Computed values

Within optB88-vdW, NbZn2 (space group Fd-3m) (remark: without LO-TO splitting) is found to have a highest optical phonon frequency at Γ of 324 cm-1. Al3B5As8 (space group #8) was studied in PBEsol+SOC, where its electronic DOS in a window of about ±0.4 eV centered on the Fermi energy equals 0.102 states/eV per atom. Fe2Co3Pt (space group #65) (-2% equibiaxial strain in (001)) was studied in EAM (force field), where its mean atomic volume equals 11.3 Å³ per atom. ordered Hf0.25Zr0.75O2 (space group #121) (under 3 GPa pressure) was studied in DFT-PBEsol, where its lowest zone-center optical phonon frequency (negative if imaginary) equals 96.39 cm-1.